Simulation summary

LC-ωPBE-D3(BJ)/SMD//B3LYP-D4 run on the aqueous oxidation of the Si-Ge bond of SiH(GeH3)(OH)-GeH3 (a cluster model of SiGe) by H2O2 with NH3, 3 further explicit waters, etchant at 1 mol/L, its parts already together, multistep oxidation (remark: this method missed its lab check; the change with temperature is unreliable; ωB97M-V's barriers for Ge and SiGe are far above those from measured etch rates) finished: log10 of the Eyring rate constant per bond (s⁻¹) at 80 °C and 1 M preassociated etchant = 1.2
ωB97M-V/C-PCM//B3LYP-D4 run on aqueous cleavage of the Si-N bond of Si(OSi(OH)3)(OH)2-NHSiH3 (a cluster model of nitride with silica on it) by H2PO4⁻, 3 additional explicit H₂O, etchant at 1 mol L⁻¹, associative reaction path (remark: this method missed its lab check; the change with temperature is unreliable; ωB97M-V's Si-N barriers are far below those from measured etch rates) finished: log10 of the Eyring rate constant per bond (s⁻¹) at 80 °C and 1 M etchant = 4.3, log10 of the Eyring rate constant per bond (s⁻¹) at 160 °C and 1 M etchant = 4.5
r²SCAN-D4/SMD//B3LYP-D4 run on aqueous-phase hydrolysis of the Si-O linkage by H₃O⁺ in the SiH(GeH₃)₂-OH cluster representing SiGe, 3 additional explicit H₂O, etchant at 1 mol L⁻¹, associative reaction path (remark: this method missed its lab check; the change with temperature is unreliable; probably too high, as the hydronium must stay beside the bond) finished: log10 of the Eyring rate constant per bond (s⁻¹) at 80 °C and 1 M etchant = 3.1, log10 of the Eyring rate constant per bond (s⁻¹) at 160 °C and 1 M etchant = 3.1
r²SCAN-D4/SMD//B3LYP-D4 run on aqueous cleavage of the Ge-Ge bond of Ge(GeH₃)₂(OH)-GeH₃ (a cluster model of germanium) by HF with H₃O⁺, microsolvated by 3 additional H2O, c(preassociated etchant) = 1 mol/L, associative path (remark: this method missed its lab check; the change with temperature is unreliable; ωB97M-V's barriers for Ge and SiGe are far above those from measured etch rates) finished: log10 of the Eyring rate constant per bond (s⁻¹) at 80 °C and 1 M preassociated etchant = -10.9
ωB97M-V/C-PCM//B3LYP-D4 run on cleavage of the Si–Ge bond by aqueous F⁻ in the SiH₂(GeH₃)-GeH₃ cluster model of SiGe, 2 additional explicit H₂O, etchant at 1 mol L⁻¹, associative reaction path (remark: this method missed its lab check; the change with temperature is unreliable; ωB97M-V's barriers for Ge and SiGe are far above those from measured etch rates) finished: log10 of the Eyring rate constant per bond (s⁻¹) at 80 °C and 1 M etchant = 3.4
ωB97M-V/C-PCM//B3LYP-D4 run on the aqueous cleavage of the Si-O bond of SiH-O at a corner of the cage Si4O6, whose other corners bear H (a cluster model of hydrogen silsesquioxane) by F⁻, 3 further explicit waters, etchant at 1 mol/L, associative path (remark: this method missed its lab check; the change with temperature is unreliable; rough, as its top isn't a saddle) finished: log10 of the Eyring rate constant per bond (s⁻¹) at 80 °C and 1 M etchant = 5.0
r²SCAN-D4/SMD//B3LYP-D4 run on aqueous reaction Si(NH₂)₂(OH)-NH₂ + H₂F₃⁻ (Si–N scission, SiN_x cluster model), 3 additional explicit H₂O, etchant at 1 mol L⁻¹, associative reaction path (remark: this method missed its lab check; the change with temperature is unreliable; ωB97M-V's Si-N barriers are far below those from measured etch rates) finished: log10 of the Eyring rate constant per bond (s⁻¹) at 80 °C and 1 M etchant = 8.6
r²SCAN-D4/SMD//B3LYP-D4 run on Ge–O bond cleavage in Ge(OGeH₃)(OH)₂-OGeH₃ (a cluster model of GeO₂) by H₂O₂ in aqueous solution with the reagent's O–O bond left intact, 3 additional explicit H₂O, etchant at 1 mol L⁻¹, associative reaction path (remark: this method missed its lab check; the change with temperature is unreliable) finished: log10 of the Eyring rate constant per bond (s⁻¹) at 80 °C and 1 M etchant = 5.2
ωB97M-V/C-PCM//B3LYP-D4 run on water attack on cluster-modeled InN (In(NH₂)₂(NH₃)-NHIn(NH₂)₂(NH₃)) with In-N bond rupture in aqueous solution, hydrolysis in pure H₂O, 3 explicit waters in addition to the reactants (remark: this method missed its lab check; the change with temperature is unreliable; the metal has fewer neighbors than in many solids, so may react far more easily than its film; the metal may hold too few waters; ωB97M-V's barriers on metals are below measured ones; forms with a further bridge, which can be much lower, were left out) finished: per-bond log10 TST rate (rate in s⁻¹) in water alone at T = 80 °C = 6.8, per-bond log10 TST rate (rate in s⁻¹) in water alone at T = 160 °C = 7.9
r²SCAN-D4/SMD//B3LYP-D4 run on oxidative attack of Br₂ on the Al–Sb bond of the AlCl₂(H₂O)–SbH₂ cluster model of AlSb in water, etchant conc. 1 M, single-step oxidation, 3 added explicit H₂O (remark: this method missed its lab check; the change with temperature is unreliable; rough, as its top isn't a saddle; the metal has fewer neighbors than in many solids, so may react far more easily than its film; the metal may hold too few waters; ωB97M-V's barriers on metals are below measured ones) finished: log10 of the Eyring rate constant per bond (s⁻¹) at 80 °C and 1 M etchant = 9.4
r²SCAN-D4/SMD//B3LYP-D4 run on aqueous Al-As scission with H₃PO₄ as the etching species (Al(OH)₂(H₂O)-AsH₂ cluster for AlAs), extra explicit waters: 3, etchant: 1 M, path: new group binds to the metal first (remark: this method missed its lab check; the change with temperature is unreliable; the metal has fewer neighbors than in many solids, so may react far more easily than its film; the metal may hold too few waters; ωB97M-V's barriers on metals are below measured ones) finished: log10 of the Eyring rate constant per bond (s⁻¹) at 80 °C and 1 M etchant = 6.9, log10 of the Eyring rate constant per bond (s⁻¹) at 160 °C and 1 M etchant = 7.8
ωB97M-V/C-PCM//B3LYP-D4 run on the aqueous cleavage of the Mo-O bond of MoO2(OH)-OMoO2OH (a cluster model of MoO3) by two HF, 3 further explicit waters, etchant at 1 mol/L, its parts already together, a path on which the metal first binds the new group (remark: this method missed its lab check; the change with temperature is unreliable; a lower path may exist; the metal has fewer neighbors than in many solids, so may react far more easily than its film; the metal may hold too few waters; ωB97M-V's barriers on metals are below measured ones; forms with a further bridge, which can be much lower, were left out) finished: log10 of the Eyring rate constant per bond (s⁻¹) at 80 °C and 1 M preassociated etchant = 7.5
r²SCAN-D4/SMD//B3LYP-D4 run on Si–O cleavage reaction Si(OSiH₃)(CH₃)₂–OSiH₃ + 2 HF in water (cluster model of low-k OSG), 3 more waters included explicitly, 1 mol dm⁻³ etchant with its components already associated, proceeds directly with no adduct (remark: this method missed its lab check; the change with temperature is unreliable) finished: log10 of the Eyring rate constant per bond (s⁻¹) at 80 °C and 1 M preassociated etchant = 0.7
ωB97M-V/C-PCM//B3LYP-D4 run on Si-O bond breaking by OH⁻(aq) in SiO₂ modeled as a Si(OH)F₂-OSiH₃ cluster, no extra explicit H2O, [etchant] = 1 M, associative mechanism (remark: this method missed its lab check; the change with temperature is unreliable; with so few waters the barrier may be far off) finished: log10 of the Eyring rate constant per bond (s⁻¹) at 80 °C and 1 M etchant = 2.7
LC-ωPBE-D3(BJ)/SMD//B3LYP-D4 run on the aqueous cleavage of the Si-P bond of SiH2(OH)-PH2 (a cluster model of phosphorus-doped silicon) by OH⁻ with N(CH3)4⁺, 3 further explicit waters, etchant at 1 mol/L, its parts already together, associative path (remark: this method missed its lab check; the change with temperature is unreliable) finished: log10 of the Eyring rate constant per bond (s⁻¹) at 80 °C and 1 M preassociated etchant = 4.4
LC-ωPBE-D3(BJ)/SMD//B3LYP-D4 run on the aqueous cleavage of the Si-Ge bond of Si(GeH3)(OH)2-GeH3 (a cluster model of SiGe) by HF2⁻, 2 further explicit waters, etchant at 1 mol/L, associative path (remark: this method missed its lab check; the change with temperature is unreliable; ωB97M-V's barriers for Ge and SiGe are far above those from measured etch rates) finished: log10 of the Eyring rate constant per bond (s⁻¹) at 80 °C and 1 M etchant = 2.7
DLPNO-CCSD(T)/CBS//B3LYP-D4 plus ωB97M-V/SMD solvation run on Si-N bond cleavage in Si(OH)F₂-NHSiH₃ (silicon nitride cluster model) by HO₂⁻ in water, O-O bond of HO₂⁻ retained, 3 additional explicit H₂O, etchant at 1 mol L⁻¹, associative reaction path (remark: this method missed its lab check; the change with temperature is unreliable; a deeper minimum may come first, from which it would be higher; ωB97M-V's Si-N barriers are far below those from measured etch rates) finished: log10 of the Eyring rate constant per bond (s⁻¹) at 80 °C and 1 M etchant = 5.6
PBE0-D3(BJ)/SMD//B3LYP-D4 run on aqueous Ga-N scission with H₃PO₄ as the etching species (Ga(NH₂)₂(NH₃)-NHGa(NH₂)₂(NH₃) cluster for GaN), extra explicit waters: 3, etchant: 1 M, path: new group binds to the metal first (remark: this method missed its lab check; the change with temperature is unreliable; the metal has fewer neighbors than in many solids, so may react far more easily than its film; the metal may hold too few waters; ωB97M-V's barriers on metals are below measured ones; forms with a further bridge, which can be much lower, were left out) finished: log10 of the Eyring rate constant per bond (s⁻¹) at 80 °C and 1 M etchant = 7.0, log10 of the Eyring rate constant per bond (s⁻¹) at 160 °C and 1 M etchant = 8.2
LC-ωPBE-D3(BJ)/SMD//B3LYP-D4 run on aqueous Ga-O scission with H₃PO₄ as the etching species (GaF₂(H₂O)-OGa(OH)₂(H₂O) cluster for Ga₂O₃), extra explicit waters: 3, etchant: 1 M, path: new group binds to the metal first (remark: this method missed its lab check; the change with temperature is unreliable; the metal has fewer neighbors than in many solids, so may react far more easily than its film; the metal may hold too few waters; ωB97M-V's barriers on metals are below measured ones; forms with a further bridge, which can be much lower, were left out) finished: log10 of the Eyring rate constant per bond (s⁻¹) at 80 °C and 1 M etchant = 7.9, log10 of the Eyring rate constant per bond (s⁻¹) at 160 °C and 1 M etchant = 8.7
LC-ωPBE-D3(BJ)/SMD//B3LYP-D4 run on aqueous cleavage of the Si-N bond of Si(OPO(OH)2)(OH)2-NHSiH3 (a cluster model of nitride in phosphoric acid) by OH⁻ with N(CH3)4⁺, microsolvated by 3 additional H2O, c(preassociated etchant) = 1 mol/L, associative path (remark: this method missed its lab check; the change with temperature is unreliable; ωB97M-V's Si-N barriers are far below those from measured etch rates) finished: log10 of the Eyring rate constant per bond (s⁻¹) at 80 °C and 1 M preassociated etchant = 3.9
ωB97M-V/C-PCM//B3LYP-D4 run on aqueous oxidation of the Si-Si bond of Si(OH)-Si at a corner of a ten-atom cage cut from silicon and capped with H, as on a (111) face (a cluster model of silicon) by H2SO5, 3 extra explicit H2O, preassociated etchant at 1 mol/L, multistep oxidation (remark: this method missed its lab check; the change with temperature is unreliable) finished: log10 of the Eyring rate constant per bond (s⁻¹) at 80 °C and 1 M preassociated etchant = -3.4, log10 of the Eyring rate constant per bond (s⁻¹) at 130 °C and 1 M preassociated etchant = -2.6
LC-ωPBE-D3(BJ)/SMD//B3LYP-D4 run on HCl-induced W–N bond rupture in the oxidized tungsten nitride surface model WO₂(OH)-NHWO₂OH under aqueous conditions, 3 extra explicit H2O, [preassociated etchant] = 1 M, via initial coordination of the entering group to the metal (remark: this method missed its lab check; the change with temperature is unreliable; the metal has fewer neighbors than in many solids, so may react far more easily than its film; the metal may hold too few waters; ωB97M-V's barriers on metals are below measured ones; forms with a further bridge, which can be much lower, were left out) finished: log10 of the Eyring rate constant per bond (s⁻¹) at 80 °C and 1 M preassociated etchant = 8.0
r²SCAN-D4/SMD//B3LYP-D4 run on aqueous oxidation of the Ge-Ge bond of Ge(OH)2-Ge on an edge of a ten-atom cage cut from germanium and capped with H, as on a (100) face (a cluster model of germanium) by H2O2, etchant conc. 1 M, single-step oxidation, 3 added explicit H₂O (remark: this method missed its lab check; the change with temperature is unreliable; ωB97M-V's barriers for Ge and SiGe are far above those from measured etch rates) finished: log10 of the Eyring rate constant per bond (s⁻¹) at 80 °C and 1 M etchant = -1.6
ωB97M-V/SMD//B3LYP-D4 run on the aqueous oxidation of the Si-Si bond of Si(OSiH3)(SiH3)(OH)-SiH3 (a cluster model of silicon with oxygen) by peracetic acid, 3 further explicit waters, etchant at 1 mol/L, multistep oxidation (remark: this method missed its lab check) finished: log10 of the Eyring rate constant per bond (s⁻¹) at 25 °C and 1 M etchant = -1.2, log k_2 (Eyring, per bond, k_2 in M⁻¹ s⁻¹, 25 °C, infinite dilution) = -1.2
DLPNO-CCSD(T)/CBS//B3LYP-D4 plus ωB97M-V/SMD solvation run on the aqueous cleavage of the Ge-Si bond of GeH2F-SiH3 (a cluster model of SiGe) by F⁻, 3 further explicit waters, etchant at 1 mol/L, direct path with no adduct (remark: this method missed its lab check; the change with temperature is unreliable; ωB97M-V's barriers for Ge and SiGe are far above those from measured etch rates) finished: log10 of the Eyring rate constant per bond (s⁻¹) at 80 °C and 1 M etchant = -12.0
ωB97M-V/C-PCM//B3LYP-D4 run on aqueous Ge-Si scission with HF as the etching species (Ge(SiH₃)(OH)₂-SiH₃ cluster for SiGe), 1 M etchant, +4 explicit H2O, direct reaction, no adduct formed (remark: this method missed its lab check; the change with temperature is unreliable; ωB97M-V's barriers for Ge and SiGe are far above those from measured etch rates) finished: log10 of the Eyring rate constant per bond (s⁻¹) at 80 °C and 1 M etchant = -11.7
r²SCAN-D4/SMD//B3LYP-D4 run on aqueous cleavage of the In-O bond of In(OH)2(H2O)-OZn(OH)(H2O)2 (a cluster model of an oxide of In, Ga, Zn or Sn, such as IGZO or ITO) by oxalic acid, extra explicit waters: 3, etchant: 1 M, path: new group binds to the metal first (remark: this method missed its lab check; the change with temperature is unreliable; the metal has fewer neighbors than in many solids, so may react far more easily than its film; the metal may hold too few waters; ωB97M-V's barriers on metals are below measured ones; forms with a further bridge, which can be much lower, were left out) finished: log10 of the Eyring rate constant per bond (s⁻¹) at 80 °C and 1 M etchant = 6.4
PBE0-D3(BJ)/SMD//B3LYP-D4 run on splitting of the Si–Br bond in Si(SiH₃)₃–Br (a cluster mimicking Si after halogen-based etching) on reaction with HF under aqueous conditions, 3 additional explicit H₂O, etchant at 1 mol L⁻¹, associative reaction path (remark: this method missed its lab check; the change with temperature is unreliable) finished: log10 of the Eyring rate constant per bond (s⁻¹) at 80 °C and 1 M etchant = 6.4
PBE0-D3(BJ)/SMD//B3LYP-D4 run on the aqueous cleavage of the Si-N bond of Si(NH2)(OH)2-NH2 (a cluster model of silicon nitride) by HF with H3PO4, 3 further explicit waters, etchant at 1 mol/L, its parts already together, associative path (remark: this method missed its lab check; the change with temperature is unreliable; ωB97M-V's Si-N barriers are far below those from measured etch rates) finished: log10 of the Eyring rate constant per bond (s⁻¹) at 80 °C and 1 M preassociated etchant = 4.2, log10 of the Eyring rate constant per bond (s⁻¹) at 160 °C and 1 M preassociated etchant = 6.0
PBE0-D3(BJ)/SMD//B3LYP-D4 run on water attack on cluster-modeled Nb₂O₅ (NbO(OH)₂-ONbO(OH)₂) with Nb-O bond rupture in aqueous solution, hydrolysis in pure H₂O, 3 explicit waters in addition to the reactants (remark: this method missed its lab check; the change with temperature is unreliable; the metal has fewer neighbors than in many solids, so may react far more easily than its film; the metal may hold too few waters; ωB97M-V's barriers on metals are below measured ones; forms with a further bridge, which can be much lower, were left out) finished: per-bond log10 TST rate (rate in s⁻¹) in water alone at T = 80 °C = 7.7, per-bond log10 TST rate (rate in s⁻¹) in water alone at T = 160 °C = 7.4
PBE0-D3(BJ)/SMD//B3LYP-D4 run on Ge–H bond oxidation in GeH₃-H by aqueous ClO⁻, etchant conc. 1 M, single-step oxidation, 3 added explicit H₂O (remark: this method missed its lab check; the change with temperature is unreliable; B3LYP-D4 and ωB97M-V disagree, so the saddle may be misplaced; only the oxidant's O transfer was searched, and its Cl transfer may be much faster; ωB97M-V's barriers for Ge and SiGe are far above those from measured etch rates) finished: log10 of the Eyring rate constant per bond (s⁻¹) at 80 °C and 1 M etchant = -4.3
r²SCAN-D4/SMD//B3LYP-D4 run on water attack on cluster-modeled HfO₂ (Hf(OH)₃-OHf(OH)₃) with Hf-O bond rupture in aqueous solution, hydrolysis in pure H₂O, 6 explicit waters in addition to the reactants (remark: this method missed its lab check; the change with temperature is unreliable; the metal has fewer neighbors than in many solids, so may react far more easily than its film; the metal may hold too few waters; ωB97M-V's barriers on metals are below measured ones; forms with a further bridge, which can be much lower, were left out) finished: per-bond log10 TST rate (rate in s⁻¹) in water alone at T = 80 °C = 6.0, per-bond log10 TST rate (rate in s⁻¹) in water alone at T = 160 °C = 7.3